DFT results

* a-InGaZnO4 (cooling rate 270 K/ps), In atom (bonded to 6 O; 3.98 Å from the defect) at interstitial H (charge -1; as H on metal; nearest metals Zn at 1.6 Å, Zn at 2.0 Å, In at 2.7 Å, Ga at 2.8 Å and Zn at 3.1 Å): DFT-r2SCAN (remark: not checked against measurements; a learned potential made the glass; usually not the lowest form at this charge; includes a lasting rearrangement of the glass; without the cell's charged background, about 0.2 eV higher per unit of positive charge; with the core hole its sign may differ) initial-state In 1s core-level binding energy shift relative to the In average in the defect-free film -0.11 eV, initial-state In 1s core-level binding energy shift relative to the same atom in the defect-free structure -0.06 eV